{"compound": "monoclinic Y6P5As", "space_group": "No. 12", "system": "neutral P vacancy (site 1 of 3), 36-atom host supercell, chemical potentials taken from the elemental phases", "method": "SCAN+rVV10", "remark": "doubtful: it includes the strain energy of another functional's geometry", "defect formation enthalpy ΔHf [eV]": 3.64}
{"compound": "tetragonal AgZn4", "space_group": "No. 139", "system": "neutral Ag vacancy, in the silver-rich limit, using a cell of 25 atoms", "method": "DFT (r2SCAN)", "defect formation enthalpy ΔHf [eV]": 0.44}
{"compound": "Pt3In8Ga", "space_group": "Pm-3m", "system": "neutral In-on-Pt antisite, 24-atom cell, from the pure elements", "method": "DFT (PBEsol)", "defect formation enthalpy ΔHf [eV]": 1.99}
{"compound": "MgPb4Se5", "space_group": "C2/m", "system": "neutral Se vacancy (site 3 of 3), 30-atom cell, from the pure elements", "method": "LAK", "remark": "doubtful: it includes the strain energy of another functional's geometry", "defect formation enthalpy ΔHf [eV]": 2.46}
{"compound": "InAlSb2", "space_group": "R3m", "system": "neutral In vacancy (site 2 of 2), 32-atom cell, from the pure elements", "method": "vdW-DF2", "remark": "doubtful: it includes the strain energy of another functional's geometry", "defect formation enthalpy ΔHf [eV]": 0.22}
{"compound": "monoclinic KCr5Se8", "space_group": "No. 12", "system": "neutral Se vacancy (site 4 of 4), 28-atom host supercell, chemical potentials taken from the elemental phases", "method": "hybrid DFT (HSE06)", "remark": "doubtful: it includes the strain energy of another functional's geometry", "defect formation enthalpy ΔHf [eV]": 2.01}
{"compound": "W3MoGe4Si4", "space_group": "P4mm", "system": "neutral Mo vacancy, 48-atom cell, from the pure elements", "method": "hybrid DFT (HSE06)", "remark": "doubtful: it includes the strain energy of another functional's geometry", "defect formation enthalpy ΔHf [eV]": 4.11}
{"compound": "monoclinic lithium chromium pyrophosphate", "space_group": "No. 4", "system": "neutral Li vacancy, 44-atom host supercell, chemical potentials taken from the elemental phases", "method": "r2SCAN+rVV10", "remark": "doubtful: it includes the strain energy of another functional's geometry", "defect formation enthalpy ΔHf [eV]": 4.73}